a free-standing (110) film of 6 cation layers cut from tetragonal (P42/nmc) ZrO2, indexed on a 3.6 × 3.6 × 5.2 Å cell, with 1 HCl taken up on each face per 26 Å² cell / HSE06 on r²SCAN+rVV10 geometries (remark: not checked against measurements; the film left that phase as it relaxed, and what it became depends on the search; sensitive to the arrangement of H; the k-mesh can miss a band edge) / average ionization potential of the two surfaces: 8.53 eV / electron affinity χ (two-surface average): 3.65 eV / calculated energy gap (counting any surface states): 4.9 eV
Si(100)-(2×1) with two H per dimer, one on each dimer atom, dicarbonyl(methylcyclopentadienyl)(nitrosyl)molybdenum adsorbed, 1.18 nm² cell, gas at 10 Pa / transition-state theory on r²SCAN+rVV10 (remark: not checked against measurements) / common logarithm of the fraction of sites occupied by the intact molecule at equilibrium at 250 °C, disregarding reactions: -9.1
InGaZnO4 in a low-density amorphous state at 4.75 g/cm³, In atom (neighbours O at 2.09, 2.14 and 2.31 Å; nearest metal Ga at 3.15 Å; 3.17 Å from the defect) with the most spin in its sphere at an O vacancy holding one H (charge 0; as H on metal; the missing O was bonded to 2 In and 1 Ga; nearest metals Ga at 1.6 Å, In at 2.3 Å, In at 3.2 Å, Ga at 3.3 Å and In at 3.6 Å) / r2SCAN meta-GGA (remark: a learned potential made the glass; this form is never the stable one in HSE06) / local s spin magnetization inside the PAW sphere: 0.241 electrons / p component of the local spin magnetization in the PAW sphere: 0.065 electrons / d-projected spin population within the atomic PAW sphere: 0.002 electrons
pristine Mo(110), reaction [C5H13O2Si]* + Ru(EtCp)2 → EtCp* + [C5H13O2Si]Ru(EtCp)* (Ru(EtCp)2 = bis(ethylcyclopentadienyl)ruthenium) at a full inhibitor layer of trimethoxy(propyl)silane (bound by Si(nPr)(OMe)3 → SiC5H13O2* + CH2O* + ½ H2; 2.0 per nm²), 1.54 nm² cell / optB88-vdW//r²SCAN+rVV10 (remark: not checked against measurements; from a constrained structure, not a true saddle) / ETS − E(separated reactants): 3.27 eV / reaction barrier from the adsorbed state: 4.24 eV